First-principles data

zinc-blende BAs, C_i defect, 1 × 10²⁰ cm⁻³ defects in the +1 charge state, 1 unpaired electron each, excluding scattering by free carriers | PBEsol (partly with r²SCAN force constants) + T-matrix and Boltzmann transport (remark: the same calculation in r2SCAN missed its lab check on dopants that give free carriers; leaves out scattering by the defect's spin or reorientation; from a small supercell, whose images affect the defect strongly) | phononic thermal conductivity k_ph at 200 K: 192 W/(m·K) | phononic thermal conductivity k_ph at 400 K: 127 W/(m·K) | phononic thermal conductivity k_ph at 600 K: 100 W/(m·K)
4H-SiC in P63mc, Cu on Si's site, 4H polytype, hexagonal (h) Si site, neutral, 3 unpaired electrons, 1e20 defects/cm³, averaged over directions | r²SCAN + T-matrix and Boltzmann transport (remark: this method missed its lab check; leaves out scattering by the defect's spin or reorientation) | phononic thermal conductivity k_ph at 200 K: 343 W/(m·K) | phononic thermal conductivity k_ph at 400 K: 142 W/(m·K) | phononic thermal conductivity k_ph at 600 K: 96.1 W/(m·K)